crystal & space group & case & measured & theory & remark & result \\
\hline
LiTlBr$_2$ & Cmcm & - & - & r2SCAN+rVV10+SOC & - & atomic volume 29 A^3/atom \\
MgTi$_5$ & P-6m2 & under 10 GPa & - & r²SCAN & - & atomic volume 17 A^3/atom \\
In$_4$Al$_4$NAs$_7$ & R3m & under 1 GPa & - & r²SCAN & - & (V − V$_0$)/V$_0$ -1.371 % \\
Ga5N4As & R3m & - & - & HSE & - & formation energy -0.3 eV/atom \\
GeIn$_2$Te$_4$ & R-3m & - & - & rVV10 & - & atomic volume 31 A^3/atom \\
wurtzite CdS & P63mc & - & band gap 2.42 eV (hexagonal) & B3PW91 & - & calculated direct gap E$_g$,dir 2.315 eV \\
Cu$_2$SiO$_4$ & I-42d & +1.6% (001) biaxial strain, out-of-plane dimension fixed & - & r²SCAN & without LO-TO splitting & highest Γ-point phonon frequency 870 1/cm \\
CuAl2SeTe3 & P1 & - & - & HSE & - & formation energy -0.5 eV/atom \\
ordered Mg$_{0.8}$Zn$_{0.2}$O & I4/mmm & under 9 GPa & - & r²SCAN & - & unit cell dimension a 2.934 Å; c-axis lattice parameter 20.74 Å; crystal density 4.514 g/cc; average nearest-neighbor distance 2.063 Å; minimum first-shell distance around Zn 2.074 Å; longest center-to-vertex distance in the Zn coordination polyhedron 2.106 Å \\
CaPtAuIn & R3m & in the SrPtAuIn lattice & - & r²SCAN & - & mean density of states in a window of roughly ±0.2 eV centred on E$_F$ 0.451 states/eV per atom; mean Fermi velocity ⟨v$_F$⟩ 7.535 10⁵ m/s; isotropically averaged Drude plasma energy 5.866 eV; ħω_p,ab 6.744 eV; unscreened plasma frequency along c 3.502 eV; (ρλ)_avg over directions 12.95 10⁻¹⁶ Ω m² \\
Sc2GaAlN4 & P4/mmm & at 5 GPa & - & PET-MAD-S 1.6 (machine-learned potential) & - & atomic volume 10 A^3/atom \\
Hf$_2$ZrN & Cmmm & uniaxial strain ∥ [010]: +1.2% & - & GGA-PBEsol & - & atomic volume 17 A^3/atom \\
BiSbSiO$_5$ & Cm & - & - & GGA-PBEsol & - & mean bond length at the Bi site for 6-fold coordination 2.373 Å; mean bond length at the Sb site for 6-fold coordination 2.309 Å \\
Au2AgGa & I4/mmm & - & - & DFT-LDA & doubtful: it includes the strain energy of another functional's geometry & formation energy -0.1 eV/atom \\
YScC & P2/m & +1.6% uniaxial strain along [010] & - & r²SCAN & - & mean density of states in a window of roughly ±0.2 eV centred on E$_F$ 0.772 states/eV per atom; E$_{strained}$ − E$_{unstrained}$ 2.394 meV/atom; uniaxial stress (tension positive) 2.323 GPa \\
Cs3Ga3Sb2AsH3 & R3 & - & - & HSE & - & atomic volume 27 A^3/atom \\